Calculated properties

GaN/a-Hf2In2O7 interface by dielectric-dependent PBE0 (remark: a learned potential made the glass) => theoretical energy gap of the insulator 4.247 eV